| Compound | Space group | Case | Theory | Defect formation enthalpy ΔHf [eV] |
|---|---|---|---|---|
| FeMnSi2 | P4/mmm, tetragonal | neutral V_Fe, 32 atoms per supercell, pure elements as reference | DFT-PBEsol | 2.04 |